Simulation summary

wurtzite AlN, complex formed by gallium incorporated on the aluminum sublattice and hafnium incorporated on the aluminum sublattice, charge +1
functional: DFT-r2SCAN
Bader charge of one N atom 4.3 Å from the defect center: -2.40 e
mean Bader charge on 4 Al atoms at 4.5 Å from the defect centre: 2.42 e

a-Al₂O₃, surface OH number density = 7.2 per nm², etch step *Al + *OH + HF(g) → *Al-F + H2O(g) (HF turning OH into H2O), 1.11 nm² cell
functional: r²SCAN+rVV10
remark: not checked against measurements; a barrierless path may exist; a better way to the gas may need less; one patch of a glass that a learned potential made; other bonds change too; the surface is metastable, as it has a lower form
max_(i<j) (Ej − Ei) along the reaction path, including desorption: 0.96 eV

adsorbed MoOI₃ on Si-terminated Mo₅Si₃(110)
functional: detailed balance with unit sticking on r²SCAN+rVV10//rev-vdW-DF2
remark: the same calculation in rev-vdW-DF2 missed its lab check on binding energies
desorption rate constant at 200 °C, log10(k/s⁻¹): -24.7
desorption rate constant at 300 °C, log10(k/s⁻¹): -16.9
desorption rate constant at 400 °C, log10(k/s⁻¹): -11.5

low quartz (SiO₂), complex formed by hafnium incorporated on the silicon sublattice and the copper interstitial, charge +2, spin 1/2, about C1 symmetry, nucleus: Cu with 4 O at 1.89 to 2.24 Å, part of the defect and with the most spin
functional: DFT-HSE06
remark: transition-metal guests' couplings missed their lab check; the orbital term is left out, and may be large
axial hyperfine parameter b of copper-63 (A∥ = a_iso + 2b): 273 MHz